Simulation summary

gaseous RuCl3(OH), name: trichloro(hydroxo)ruthenium by ωB97X-D3(BJ) => shortest Ru–Cl bond length (central atom to ligand) 2.166 Å, maximum centre-to-ligand Ru–Cl distance 2.215 Å, Ru–O interatomic distance 1.804 Å, smallest chlorine–ruthenium–chlorine angle 99 °, widest Cl–Ru–Cl angle 119 °, narrowest Cl–Ru–O angle 95 °
gaseous RuCl3(OH)⁺, doublet, cation of: trichloro(hydroxo)ruthenium by ωB97X-D3(BJ) => shortest Ru–Cl bond length (central atom to ligand) 2.113 Å, maximum centre-to-ligand Ru–Cl distance 2.141 Å, Ru–O interatomic distance 1.785 Å, smallest chlorine–ruthenium–chlorine angle 103 °, widest Cl–Ru–Cl angle 121 °, narrowest Cl–Ru–O angle 100 °
gaseous RuCl3 by PBE0-D3(BJ) => minimum Ru-Cl distance from the central atom to a ligand 2.165 Å, longest Ru-Cl bond length, centre to ligand 2.204 Å, IAO atomic charge at the Ru centre 0.94 e, Bader charge of the central Ru atom 1.19 e